Simulation summary

* a-GaZnO (Ga:Zn = 1:5), O atom (bonded to 1 Ga and 2 Zn; 3.36 Å from the defect) at an O vacancy (charge 0; the missing O was bonded to 4 Zn; nearest metals Zn at 1.5 Å, Zn at 1.8 Å, Zn at 1.9 Å, Zn at 2.5 Å and Zn at 3.3 Å): r2SCAN (remark: such values missed their lab check; a learned potential made the glass) ¹⁷O quadrupole coupling constant (C_Q) 5.93 MHz, electric-field-gradient (EFG) asymmetry η 0.28
* amorphous 2:3:1 indium-gallium-zinc oxide, O atom (bonded to 4 Ga; 3.78 Å from the defect) at interstitial H (charge -1; as a hydroxyl; nearest metals Ga at 2.6 Å, Ga at 2.6 Å, Ga at 2.8 Å, Ga at 3.4 Å and Zn at 3.4 Å): HSE06 on r2SCAN geometries (remark: such values missed their lab check; a learned potential made the glass; it may ionize in a larger cell; metals trap two of the electrons, and in HSE06 such forms are almost never as stable as charge +1; the sign means little, as η is near 1) ¹⁷O quadrupole coupling constant (C_Q) -2.60 MHz
* a-InGaO (In:Ga = 2:1), O atom (bonded to 3 In; 3.31 Å from the defect) at an O vacancy (charge +2; the missing O was bonded to 1 In and 2 Ga; nearest metals Ga at 2.6 Å, In at 2.7 Å, In at 2.9 Å, Ga at 2.9 Å and Ga at 3.5 Å): LAK on r2SCAN geometries (remark: such values missed their lab check; a learned potential made the glass; includes a lasting rearrangement of the glass) ¹⁷O quadrupole coupling constant (C_Q) 4.77 MHz
* amorphous 1:2:1 indium-gallium-zinc oxide, O atom (bonded to 3 Ga; 2.61 Å from the defect) at interstitial H (charge -1; as a hydroxyl; nearest metals In at 2.7 Å, In at 2.9 Å, Ga at 3.1 Å, Ga at 3.2 Å and In at 3.2 Å): r2SCAN (remark: such values missed their lab check; a learned potential made the glass; metals trap two of the electrons, and in HSE06 such forms are almost never as stable as charge +1; includes a lasting rearrangement of the glass) ¹⁷O quadrupole coupling constant (C_Q) 5.35 MHz, electric-field-gradient (EFG) asymmetry η 0.34
* a-GaZnO (Ga:Zn = 1:2), O atom (bonded to 1 Ga and 3 Zn; 2.83 Å from the defect) at an O vacancy holding one H (charge -1; as H on metal; the missing O was bonded to 1 Ga and 2 Zn; nearest metals Zn at 1.4 Å, Ga at 1.6 Å, Zn at 2.3 Å, Zn at 3.2 Å and Zn at 3.3 Å): r2SCAN (remark: such values missed their lab check; a learned potential made the glass; metals trap two of the electrons, and in HSE06 such forms are almost never as stable as charge +1) ¹⁷O quadrupole coupling constant (C_Q) -2.55 MHz, electric-field-gradient (EFG) asymmetry η 0.63
* a-InZnO (In:Zn = 1:2), O atom (bonded to 1 In and 3 Zn at 1.98 to 2.17 Å), quenched sample no. 7, free of defects: LAK on r2SCAN geometries (remark: such values missed their lab check; a learned potential made the glass; the sign means little, as η is near 1) ¹⁷O quadrupole coupling constant (C_Q) -2.86 MHz
* a-InZnO (In:Zn = 2:1), O atom (of a hydroxyl; neighbours Zn at 1.98 Å (which has 5 O), Zn at 2.19 Å (5 O), In at 2.28 Å (4 O); H at 0.976 Å; 0.98 Å from the defect) at interstitial H (charge -1; as a hydroxyl; nearest metals Zn at 2.5 Å, Zn at 2.7 Å, In at 2.7 Å, In at 3.0 Å and In at 3.0 Å): HSE06 on r2SCAN geometries (remark: such values missed their lab check; a learned potential made the glass; the structure isn't a minimum in HSE06; it may ionize in a larger cell; metals trap two of the electrons, and in HSE06 such forms are almost never as stable as charge +1; includes a lasting rearrangement of the glass) ¹⁷O quadrupole coupling constant (C_Q) -5.81 MHz, electric-field-gradient (EFG) asymmetry η 0.25
* amorphous 3:2:1 indium-gallium-zinc oxide, O atom (bonded to 1 In and 2 Ga at 1.89 to 2.18 Å), quenched sample no. 6, free of defects: r2SCAN with semicore states (remark: such values missed their lab check; a learned potential made the glass) ¹⁷O quadrupole coupling constant (C_Q) 4.38 MHz